Calculated properties

formula	system	functional	remark	result
O vacancy with added NH near the interface of amorphous SiO2 on amorphous InGaZnO4	0.3 Å into the a-SiO2 from interface 1	DFT-r2SCAN	one site in one model; a nearby site is lower; a lower state of another sort isn't counted; the passivant doesn't stay bonded at the defect; includes a wider rearrangement of the stack; not checked against measurements	NH binding energy (positive = bound) vs. the free radical, charge state +2 before and after 4.36 eV; binding energy EB relative to the NH radical in vacuum (electron chemical potential at the VBM of amorphous InGaZnO4, positive means bound) 4.72 eV; Eb(NH) (free-radical reference, EF at mid-gap of a-InGaZnO4, positive if bound) 4.36 eV
O vacancy with added NH near the interface of SiO2 on Si0.5Ge0.5(001) strained to Si	depth in Si0.5Ge0.5 = 0.3 Å, relative to interface 1	DFT-HSE06	one site in one model; not checked against measurements	NH binding energy (positive = bound) vs. the free radical, charge state 0 before and after 6.09 eV; binding energy (positive if bound) relative to a free NH radical, Fermi level at the VBM of Si0.5Ge0.5 6.09 eV; binding energy (positive if bound) relative to a free NH radical, Fermi level at mid-gap of Si0.5Ge0.5 6.09 eV; binding energy relative to the gas-phase NH radical (positive when bound), Fermi energy at the CBM of Si0.5Ge0.5 6.09 eV
NH-decorated O vacancy near the interface of orthorhombic HfO2(100) on an amorphous SiO2 layer	orthorhombic HfO2 side, distance to interface 1 = 0.7 Å	DFT-r2SCAN	one site in one model; a lower state of another sort isn't counted; not checked against measurements	binding energy (positive if bound) relative to a free NH radical (Fermi level at mid-gap of orthorhombic HfO2) 3.97 eV
an O vacancy with added NH near the interface of amorphous HfO2 on monolayer WS2	1.1 Å into the amorphous HfO2 from interface 1	HISS	one site in one model; not checked against measurements	NH binding energy (positive = bound) vs. the free radical, charge state +1 before and after 4.23 eV
O vacancy with added NH near the interface of amorphous HfO2 on amorphous In2O3	0.6 Å into the a-In2O3 from interface 1	HISS	one site in one model; a lower state of another sort isn't counted; a lower structure may be missing; the passivant doesn't stay bonded at the defect; the defect moves or rebonds away from this site; includes a wider rearrangement of the stack; not checked against measurements	Eb(NH) (free-radical reference, EF at mid-gap of a-In2O3, positive if bound) 4.57 eV